First-principles data

At the DFT-r2SCAN level, CoNi6Zn [P4/mmm] shows a mean Bader effective charge Q$_{B}$ of Co of 0.24 e, a mean Bader effective charge Q$_{B}$ of Ni of -0.09 e and a mean Bader effective charge Q$_{B}$ of Zn of 0.30 e. At the r²SCAN+rVV10 level, IrSe2F [P3m1] shows a mean Bader effective charge Q$_{B}$ of Ir of 0.22 e, a mean Bader effective charge Q$_{B}$ of Se of 0.20 e and a mean Bader effective charge Q$_{B}$ of F of -0.62 e. At the DFT-r2SCAN level, Y$_{3}$Mg$_{3}$IrCuZn [P$\bar{6}$] shows a mean Bader effective charge Q$_{B}$ of Y of 1.53 e, a mean Bader effective charge Q$_{B}$ of Mg of 1.29 e, a mean Bader effective charge Q$_{B}$ of Ir of -3.35 e, a mean Bader effective charge Q$_{B}$ of Cu of -2.94 e and a mean Bader effective charge Q$_{B}$ of Zn of -2.15 e. At the DFT-r2SCAN level, Cu$_{5}$In [Cmmm] shows a mean Bader effective charge Q$_{B}$ of Cu of -0.08 e and a mean Bader effective charge Q$_{B}$ of In of 0.38 e. At the r²SCAN+U level, Ba$_{2}$AgCo$_{3}$F$_{12}$ [C2/m] shows a mean Bader effective charge Q$_{B}$ of Ag of 0.80 e, a mean Bader effective charge Q$_{B}$ of Ba of 1.75 e, a mean Bader effective charge Q$_{B}$ of Co of 1.69 e and a mean Bader effective charge Q$_{B}$ of F of -0.78 e. At the DFT-r2SCAN level, Ti$_{6}$NiTe$_{2}$ [P$\bar{6}$2m] shows a mean Bader effective charge Q$_{B}$ of Ti of 0.98 e, a mean Bader effective charge Q$_{B}$ of Ni of -2.30 e and a mean Bader effective charge Q$_{B}$ of Te of -1.79 e. According to DFT-r2SCAN, LaYNi$_{2}$Si$_{4}$ [Amm2] has a mean Bader effective charge Q$_{B}$ of La of 1.45 e, a mean Bader effective charge Q$_{B}$ of Y of 1.71 e, a mean Bader effective charge Q$_{B}$ of Ni of -0.86 e and a mean Bader effective charge Q$_{B}$ of Si of -0.36 e. At the r²SCAN+rVV10 level, Cs2NaInBi2 [Ibam] shows a mean Bader effective charge Q$_{B}$ of Cs of 0.67 e, a mean Bader effective charge Q$_{B}$ of Na of 0.79 e, a mean Bader effective charge Q$_{B}$ of In of 0.31 e and a mean Bader effective charge Q$_{B}$ of Bi of -1.22 e. According to r²SCAN+U, Co$_{2}$Fe$_{3}$W(PO$_{4}$)$_{6}$ [R3] has a mean Bader effective charge Q$_{B}$ of Co of 1.52 e, a mean Bader effective charge Q$_{B}$ of Fe of 2.07 e, a mean Bader effective charge Q$_{B}$ of W of 3.00 e, a mean Bader effective charge Q$_{B}$ of P of 3.90 e and a mean Bader effective charge Q$_{B}$ of O of -1.49 e. According to DFT-r2SCAN, Fr$_{3}$Ca$_{2}$H$_{7}$ [I4/mmm] has a mean Bader effective charge Q$_{B}$ of Fr of 0.76 e, a mean Bader effective charge Q$_{B}$ of Ca of 1.51 e and a mean Bader effective charge Q$_{B}$ of H of -0.76 e. According to DFT-r2SCAN, Hf5Ru6Sn [Immm] has a mean Bader effective charge Q$_{B}$ of Hf of 1.62 e, a mean Bader effective charge Q$_{B}$ of Ru of -1.40 e and a mean Bader effective charge Q$_{B}$ of Sn of 0.26 e. At the r²SCAN+rVV10 level, K$_{2}$Sb$_{2}$SeS$_{3}$ [P1] shows a mean Bader effective charge Q$_{B}$ of K of 0.82 e, a mean Bader effective charge Q$_{B}$ of Sb of 1.14 e, a mean Bader effective charge Q$_{B}$ of Se of -0.89 e and a mean Bader effective charge Q$_{B}$ of S of -1.01 e. According to DFT-r2SCAN, ThFe$_{2}$Al$_{10}$ [Cmcm] has a mean Bader effective charge Q$_{B}$ of Th of 1.37 e, a mean Bader effective charge Q$_{B}$ of Fe of -2.96 e and a mean Bader effective charge Q$_{B}$ of Al of 0.46 e. At the DFT-r2SCAN level, La2ZnIrO6 [P21/c] shows a mean Bader effective charge Q$_{B}$ of La of 2.16 e, a mean Bader effective charge Q$_{B}$ of Zn of 1.38 e, a mean Bader effective charge Q$_{B}$ of Ir of 1.68 e and a mean Bader effective charge Q$_{B}$ of O of -1.23 e. According to DFT-r2SCAN, Sc$_{3}$Au$_{4}$Al$_{2}$ [C2/m] has a mean Bader effective charge Q$_{B}$ of Sc of 1.64 e, a mean Bader effective charge Q$_{B}$ of Au of -2.01 e and a mean Bader effective charge Q$_{B}$ of Al of 1.57 e. According to r²SCAN+rVV10, K$_{3}$Y$_{2}$BiS$_{6}$ [C2/m] has a mean Bader effective charge Q$_{B}$ of K of 0.80 e, a mean Bader effective charge Q$_{B}$ of Y of 2.04 e, a mean Bader effective charge Q$_{B}$ of Bi of 1.39 e and a mean Bader effective charge Q$_{B}$ of S of -1.31 e. At the r²SCAN+U level, Rb$_{2}$Fe(SO$_{4}$)$_{2}$·6H$_{2}$O [P2$_{1}$/c] shows a mean Bader effective charge Q$_{B}$ of Rb of 0.91 e, a mean Bader effective charge Q$_{B}$ of Fe of 1.55 e, a mean Bader effective charge Q$_{B}$ of H of 0.64 e, a mean Bader effective charge Q$_{B}$ of S of 4.06 e and a mean Bader effective charge Q$_{B}$ of O of -1.37 e. According to DFT-r2SCAN, Y2MgAu4Si3 [P-4m2] has a mean Bader effective charge Q$_{B}$ of Y of 1.79 e, a mean Bader effective charge Q$_{B}$ of Mg of 1.60 e, a mean Bader effective charge Q$_{B}$ of Au of -1.42 e and a mean Bader effective charge Q$_{B}$ of Si of 0.17 e. At the DFT-r2SCAN level, La$_{2}$Ni$_{3}$Si$_{6}$ [Cmmm] shows a mean Bader effective charge Q$_{B}$ of La of 1.46 e, a mean Bader effective charge Q$_{B}$ of Ni of -0.72 e and a mean Bader effective charge Q$_{B}$ of Si of -0.13 e. At the r²SCAN+U level, CrTaNbO$_{6}$ [P4$_{2}$nm] shows a mean Bader effective charge Q$_{B}$ of Cr of 1.90 e, a mean Bader effective charge Q$_{B}$ of Ta of 2.99 e, a mean Bader effective charge Q$_{B}$ of Nb of 2.63 e and a mean Bader effective charge Q$_{B}$ of O of -1.25 e. At the DFT-r2SCAN level, Mn5S6 [C2/m] shows a mean Bader effective charge Q$_{B}$ of Mn of 1.32 e and a mean Bader effective charge Q$_{B}$ of S of -1.10 e. According to r²SCAN+rVV10, Ca$_{2}$ScZrSb$_{4}$ [P2/m] has a mean Bader effective charge Q$_{B}$ of Ca of 1.40 e, a mean Bader effective charge Q$_{B}$ of Sc of 1.58 e, a mean Bader effective charge Q$_{B}$ of Zr of 1.62 e and a mean Bader effective charge Q$_{B}$ of Sb of -1.50 e. At the DFT-r2SCAN level, Er2Te4SO14 [P-1] shows a mean Bader effective charge Q$_{B}$ of Er of 2.31 e, a mean Bader effective charge Q$_{B}$ of Te of 2.43 e, a mean Bader effective charge Q$_{B}$ of S of 4.08 e and a mean Bader effective charge Q$_{B}$ of O of -1.32 e. At the DFT-r2SCAN level, laffittite (AgHgAsS$_{3}$) shows a mean Bader effective charge Q$_{B}$ of Ag of 0.45 e, a mean Bader effective charge Q$_{B}$ of Hg of 0.59 e, a mean Bader effective charge Q$_{B}$ of As of 0.88 e and a mean Bader effective charge Q$_{B}$ of S of -0.64 e.